am-SiO2 with a surface OH concentration of 4.1 per nm², surface O atom (bonded to Si, and to C of the adsorbate; 2.2 Å below the adsorbate-free surface's top heavy atom) beside reacted benzaldehyde (inserted into a surface Si-O bond), 0.69 nm⁻² coverage
functional: HSE06 ΔSCF on r²SCAN+rVV10 geometries
remark: its lab check passed, but had no case like this; one small patch, and a learned potential made the glass; the surface is metastable, as it has a lower form; other products may be lower
core-level O 1s binding energy (from the vacuum level of the adsorbate-free surface, calibrated to one measured line): 538.11 eV
core-level O 1s binding-energy shift (relative to the substrate's own line): -0.06 eV

fluorinated (-111) surface of monoclinic HfO2 with 18.3 F atoms per nm², O atom (bonded to H and C; donating an H bond to F) of intact adsorbed acetylacetone (enol), 0.76 nm⁻² coverage
functional: PBEsol ΔSCF on r²SCAN+rVV10 geometries
remark: its lab check passed, but had no case like this; the surface is metastable, as it has a lower form; a bond of the surface opens
core-level O 1s binding energy (from the vacuum level of the adsorbate-free surface, calibrated to one measured line): 540.80 eV
core-level O 1s binding-energy shift (relative to the substrate's own line): 2.97 eV

hydroxyl-covered (0001) face of alpha-Al2O3 bearing 15.3 bridged OH groups per square nanometre, surface O atom (bonded to H and 2 Al, and to Zr of the adsorbate; donating 2 H bonds to O; level with the adsorbate-free surface's top heavy atom; one of 3 alike) beside intact adsorbed ZrBr4, 0.73 nm⁻² coverage
functional: PBEsol ΔSCF on r²SCAN+rVV10 geometries
remark: its lab check passed, but had no case like this
core-level O 1s binding energy (from the vacuum level of the adsorbate-free surface, calibrated to one measured line): 536.04 eV
core-level O 1s binding-energy shift (relative to the substrate's own line): 1.70 eV